| compound | space group | case | functional | remark | result |
|---|---|---|---|---|---|
| AgCu2Ga | #123 | ε_biax = +2% in the (001) plane | DFT-PBEsol | doubtful | energy relative to the unstrained structure 1.509 meV per atom |
| zinc germanium nitride | #14 | ε_biax = +1.5% in the (001) plane | MACE-MPA-0 (machine-learned potential) | - | energy relative to the unstrained structure 4.557 meV per atom; average in-plane stress (tensile positive) 3.832 GPa |
| Ti2TaMo3 | Cmmm | -2% biaxial strain in the (001) plane | PET-OMAD-S (machine-learned potential) | - | energy relative to the unstrained structure 7.750 meV per atom; average in-plane stress (tensile positive) -3.993 GPa |
| hafnium(IV) nitride | #220 | ε_biax = +1.6% in the (001) plane | DFT-PBEsol | - | energy relative to the unstrained structure 1.558 meV per atom; average in-plane stress (tensile positive) 1.296 GPa |
| AgInAsCl | P3m1 | +2% biaxial strain in the (0001) plane, other dimensions held | PET-MAD-S 1.6 (machine-learned potential) | - | energy relative to the unstrained structure 6.815 meV per atom; average in-plane stress (tensile positive) 1.862 GPa |
| YLaCl6 | #174 | under biaxial strain of +3% in the (0001) plane, other dimensions fixed | DFT-PBE | - | energy relative to the unstrained structure 8.703 meV per atom; average in-plane stress (tensile positive) 1.614 GPa |
| Si2N2O | Cmc21 | -2.4% uniaxial strain along [100] | PET-MAD-S 1.6+D3(BJ) (machine-learned potential) | - | energy relative to the unstrained structure 5.674 meV per atom; σ_uniaxial (tensile > 0) -6.437 GPa |
| rock-salt tin monoselenide | - | ε_biax = +0.8% in the (001) plane | SevenNet-l3i5 (machine-learned potential) | - | energy relative to the unstrained structure 1.312 meV per atom; average in-plane stress (tensile positive) 0.927 GPa |